First-principles data

- clean Zr-terminated Zr2Si(101) surface (CuAl2-type structure), cut leaving the top layer 0.38 Å over a (Si) layer, smallest surface repeat unit: PBEsol + Boltzmann transport (remark: the same calculation in r2SCAN missed its lab check on pure metals) fraction of drift momentum lost in surface scattering, 1 - p (0 if specular) 0.690, Δρ·d per surface, thick-film limit, averaged over current directions 35.15 μΩ cm nm, Δρ·d per surface, thick-film limit, I ∥ [010] 25.44 μΩ cm nm, Δρ·d per surface, thick-film limit, I ∥ [10-1] 44.71 μΩ cm nm, surface diffuseness 1 − p of the unrelaxed structure (0 = fully specular) 0.697, dρ/d(1/t) per surface in the thick-film limit for specularity parameter p = 0 50.98 μΩ cm nm
- Cu in Fm-3m, cubic, Mo-Cl pair (Mo on Cu's site and Cl on Cu's site), 4.56 Å pair in a 108-site cell, parent sites 4.37 Å apart, 2 host atoms common to both first shells: RPBE on rescaled r2SCAN geometries (remark: the same calculation in r2SCAN missed its lab check on indium's pairs in Cu and Ag) pair binding energy (positive when binding is favorable) 0.108 eV
- hydroxylated α-Al2O3(0001), with 15.3 bridging OH per nm², reaction O-H* + O-SiH2(NEt2)* → (O)2SiH2* + HNEt2 (later ligand exchange; following O-H* + SiH2(NEt2)2 → O-SiH2(NEt2)* + HNEt2; the grafted Si is bonded to one O of the surface), 1.37 nm² cell: r2SCAN+rVV10 transition-state interatomic distance of the H–N bond made in the reaction 1.50 Å, transition-state interatomic distance of the Si–O bond made in the reaction 2.00 Å, R(O-H) in the transition-state geometry, bond broken 1.10 Å, R(Si-N) in the transition-state geometry, bond broken 1.91 Å, minimum possible magnitude of the imaginary frequency at the saddle point 226 cm⁻¹
- 4H-SiC, Mo_Si center, Wyckoff site 2a, coordination number 4 with C ligands, mean distance 1.88 Å, optimal growth conditions for this dopant, elemental-referenced chemical potentials -0.3 eV (Mo) and -0.57 eV (Si): r2SCAN with HSE06 band edges (remark: not checked against measurements) defect formation energy at the valence band maximum (q = +2) 1.37 eV, defect formation energy at the valence band maximum (q = +1) 2.17 eV, defect formation energy at the valence band maximum (q = 0) 3.54 eV, defect formation energy at the valence band maximum (q = -1) 6.74 eV, defect formation energy at the valence band maximum (q = -2) 10.52 eV, defect formation energy at mid-gap 3.54 eV
- clean (110) surface of tungsten, reaction MoO2Cl2 → MoO2Cl* + Cl* at a full inhibitor layer of trimethoxy(propyl)silane (bound by Si(nPr)(OMe)3 → SiC5H13O2* + CH2O* + ½ H2; 2.0 per nm²), less one molecule per cell,, in-plane cell area 1.48 nm²: optB88-vdW//r2SCAN+rVV10 (remark: not checked against measurements; the reference layer relaxed to a lower form) reaction energy to the adsorbed products, relative to the separated reactants -4.82 eV
- pristine ruthenium (0001) substrate, O atom (in CHO2; bonded to C, and to Ru of the surface) of reacted HCOOH (split into CHO2 (on Ru) and H (on Ru)), surface concentration Γ = 0.99 nm⁻²: r2SCAN on r2SCAN+rVV10 geometries (remark: other products may be lower) Q_Bader of O (ground state) -1.16 e, Q_Bader of O (final state, incl. core-hole charge) -0.76 e, increase in the adsorbate's Bader electron population with the core hole (an overestimate of the charge transfer) 0.70
- XeF2(ads) on a-InGaZnO4, OH site density 6.9 /nm², associative (non-dissociative) adsorption at 0.86 nm⁻²: HSE06-D3//r2SCAN+rVV10 (remark: not checked against measurements; one small patch, and a learned potential made the glass; the surface is metastable, as it has a lower form; at best metastable, as a reacted form is lower in r2SCAN+rVV10) adsorption energy (negative if bound) -0.74 eV
- monoclinic ZrO2 in P21/c, monoclinic, Pt_Zr center, charge-state-specific ground-state geometry: DD-r2SCAN (remark: not checked against measurements) lowest principal value of the force dipole tensor at defect charge q = 0 (positive when it dilates the crystal) -10.9 eV, middle principal value of the elastic dipole tensor P_ij at q = 0 (positive = expands the crystal) -0.6 eV, elastic dipole tensor, max. principal value (q = 0, > 0 for expansion) 4.8 eV
- pristine iridium (111) substrate, Cl atom (in Cl4Ta; bonded to Ta) of the adsorbed product of the step TaCl5 → TaCl4* + Cl*, surface concentration Γ = 0.98 nm⁻²: r2SCAN+rVV10 (remark: the product may have lower forms) bonded Cl–Ta distance 2.29 Å, Δz above the uppermost heavy atom of the adsorbate-free surface 3.8 Å
- rearranged form of bare β-Si3N4(0001), after replacing 4.0 N per nm² by 3 Cl each, reaction N(surface) + 3 HCl(g) → 3 Cl(surface) + NH3(g), 1.50 nm² cell: RPA@PBEsol//r2SCAN+rVV10 (remark: not checked against measurements; a rebuilt layer, which a real surface needn't reach; its edge-sharing tetrahedra may be unusually reactive) average ΔE of reaction over the coverage range from zero to the present coverage -3.50 eV
- P21/c monoclinic ZrO2 with 3.12% Gd and 3.12% Ga cation-site substitution and 1.56% compensating O-site vacancies, fully relaxed, single Zr30GdGaO63 SQS: DFT (LDA) orientationally averaged static dielectric constant, clamped cell 19.5, smallest principal component of the clamped static dielectric tensor 16.6, second-largest principal static permittivity at constant strain 20.3, highest principal component of the static clamped-strain permittivity 21.6
- bond-switching model of amorphous SiO2 at normal density, one Kr atom, bottleneck geometry for a single cell: centre to nearest atom of the empty glass 2.22 Å, ring composition 7 Si and 7 O, shortest guest–glass separation Kr···O 2.69 Å: transition-state theory on r2SCAN+rVV10 (remark: this method missed its lab check on average over such films; the glass is a bond-switching model; uncertain by an order of magnitude or more; this model of silica is too open, and so too permeable) log10(P in mol/m/s/Pa) for the given cell, dilute-gas regime, 25 °C -48.8, log10(P in mol/m/s/Pa) for the given cell, dilute-gas regime, 200 °C -36.2, log10(P in mol/m/s/Pa) for the given cell, dilute-gas regime, 400 °C -29.7, log10(P in mol/m/s/Pa) for the given cell, dilute-gas regime, 900 °C -23.2
- clean Si(001)-(2×1) with its surface layer replaced by Ge, reaction PH3(g) → PH2* + H* (dissociative adsorption) at the two atoms of one dimer (bare Ge and bare Ge), in-plane supercell area 2.36 nm²: transition-state theory on r2SCAN+rVV10 (remark: this method missed its lab check on barriers) log10 r (r in s⁻¹ per free site), from the gas phase at 1 Torr and 400 °C 3.4, log10 r (r in s⁻¹ per free site), from the gas phase at 1 Torr and 600 °C 3.2, log10 r (r in s⁻¹ per free site), from the gas phase at 1 Torr and 800 °C 3.1, log10 r (r in s⁻¹ per free site), from the gas phase at 1 Torr and 1000 °C 3.1, log10 of the rate coefficient in s⁻¹ for crossing the barrier out of the adsorbed state at 400 °C 6.2, log10 of the rate coefficient in s⁻¹ for crossing the barrier out of the adsorbed state at 600 °C 7.6
- monoclinic HfO2 in P21/c, monoclinic, Li_i center, in the q = +1 charge state: DFT-r2SCAN Hf Bader charge (one atom, 2.6 Å from the defect center) 2.63 e, Hf Bader charge (one atom, 2.8 Å from the defect center) 2.63 e, O Bader charge (one atom, 2.8 Å from the defect center) -1.36 e, O Bader charge (one atom, 2.9 Å from the defect center) -1.36 e, Hf Bader charge (one atom, 2.9 Å from the defect center) 2.65 e, Hf Bader charge (one atom, 3.0 Å from the defect center) 2.65 e
- gas-phase dissociative electron attachment e⁻ + MoCl3(PMe3) → MoCl2(PMe3)⁻ + Cl: B2GP-PLYP-D3(BJ)//ωB97X-D3(BJ) (remark: not checked against measurements; a ground state's spin is unsure) reaction threshold energy from thermochemistry at 0 K 2.87 eV
- gaseous AuH, name: gold monohydride: binary-encounter-Bethe (BEB) theory on Hartree-Fock orbitals with an ωB97M-V threshold (remark: not checked against measurements; Hartree-Fock's electronic state may differ from DFT's) electron-impact ionisation rate coefficient for Maxwellian electrons at kT = 2 eV 1.8e-16 m³/s, electron-impact ionisation rate coefficient for Maxwellian electrons at kT = 3 eV 1.4e-15 m³/s, electron-impact ionisation rate coefficient for Maxwellian electrons at kT = 5 eV 9.3e-15 m³/s, electron-impact ionisation rate coefficient for Maxwellian electrons at kT = 10 eV 4.7e-14 m³/s